| Formula | System | Functional | Remark | Intrinsic Ec from the steepest slope of the path (forward) [MV/cm] | Ec,int from the path's maximum slope, backward direction [MV/cm] |
|---|---|---|---|---|---|
| Pca2₁ HfO2 with 3.12% Mn on cation sites, compensated by vacancies on 1.56% of O sites | stress-free, one quasi-random Hf31MnO63 cell, uniform polarization reversal through the tetragonal structure | DFT (LDA) | the same calculation in r2SCAN+rVV10 missed its lab check; real films switch at far lower fields | 15.6 | 13.9 |
| Sc/Nb co-substituted Pca2₁ ZrO2 (Sc on 3.12% of cation sites, Nb on 3.12% of cation sites) | stress-free, one quasi-random Zr30ScNbO64 cell, uniform polarization reversal with oxygen crossing the cation planes, through Pbcm | DFT (r2SCAN) | the same calculation in r2SCAN+rVV10 missed its lab check; real films switch at far lower fields | 14.5 | 14.5 |
| wurtzite GaN with Er on 41.7% of the cation sites | stress-free, one quasi-random Ga28Er20N48 cell, uniform polarization reversal through the layered hexagonal structure | DFT-PBEsol | the same calculation in r2SCAN+rVV10 missed its lab check; real films switch at far lower fields | 15.9 | 18.1 |
| polar orthorhombic (Pca21) HfO2 with In on 6.25% of the cation sites and Nb on 6.25% of the cation sites | stress-free, one quasi-random Hf28In2Nb2O64 cell, uniform polarization reversal with oxygen crossing the cation planes, through Pbcm | DFT (LDA) | the same calculation in r2SCAN+rVV10 missed its lab check; real films switch at far lower fields | 17.8 | 17.5 |
| polar orthorhombic Hf0.5Zr0.5O2 whose cation sites are 6.25% Gd and 3.12% Ge, with 1.56% of the O sites vacant to compensate | stress-free, one quasi-random Zr15Hf14Gd2GeO63 cell, uniform polarization reversal with oxygen crossing the cation planes, through Pbcm | DFT-PBEsol | the same calculation in r2SCAN+rVV10 missed its lab check; real films switch at far lower fields | 19.4 | 17.9 |
| polar orthorhombic (Pca21) Hf0.5Zr0.5O2 with Ce on 18.8% of the cation sites | stress-free, one quasi-random Hf13Zr13Ce6O64 cell, uniform polarization reversal with oxygen crossing the cation planes, through Pbcm | DFT-PBEsol | the same calculation in r2SCAN+rVV10 missed its lab check; real films switch at far lower fields | 14.4 | 13.9 |
| polar orthorhombic (Pca21) ZrO2 with Cd on 3.12% of the cation sites and compensating vacancies on 1.56% of the O sites | stress-free, one quasi-random Zr31CdO63 cell, uniform polarization reversal with oxygen crossing the cation planes, through Pbcm | DFT (LDA) | the same calculation in r2SCAN+rVV10 missed its lab check; real films switch at far lower fields | 14.9 | 14.9 |
| Ca/Mo co-substituted Pca2₁ HfO2 (Ca on 6.25% of cation sites, Mo on 6.25% of cation sites) | stress-free, one quasi-random Hf28Ca2Mo2O64 cell, uniform polarization reversal through the tetragonal structure | DFT-PBEsol | the same calculation in r2SCAN+rVV10 missed its lab check; real films switch at far lower fields | 9.3 | 11.0 |
| La/Nb co-substituted Pca2₁ HfO2 (La on 6.25% of cation sites, Nb on 6.25% of cation sites) | stress-free, one quasi-random Hf28La2Nb2O64 cell, uniform polarization reversal with the polar and spacer layers swapping roles | r²SCAN+rVV10 | this method missed its lab check; another path to the same state is lower; real films switch at far lower fields | 12.1 | 13.2 |
| wurtzite GaN doped with 41.7% Y on the cation sites | stress-free, one quasi-random Ga28Y20N48 cell, uniform polarization reversal through the layered hexagonal structure | DFT-PBEsol | the same calculation in r2SCAN+rVV10 missed its lab check; real films switch at far lower fields | 15.7 | 18.0 |
| polar orthorhombic (Pca21) HfO2 with Al on 6.25% of the cation sites and compensating vacancies on 1.56% of the O sites | (111) film at 0% biaxial strain, one quasi-random Hf30Al2O63 cell, uniform polarization reversal through the tetragonal structure | DFT (r2SCAN) | the same calculation in r2SCAN+rVV10 missed its lab check; the tetragonal structure is distorted; real films switch at far lower fields | 10.9 | 6.1 |
| polar orthorhombic Hf0.5Zr0.5O2 (space group 29) with a cation-site Ti fraction of 6.25% | (111) film at -3% biaxial strain, one quasi-random Hf15Zr15Ti2O64 cell, uniform polarization reversal with oxygen crossing the cation planes, through Pbcm | DFT-PBEsol | the same calculation in r2SCAN+rVV10 missed its lab check; real films switch at far lower fields | 14.7 | 13.5 |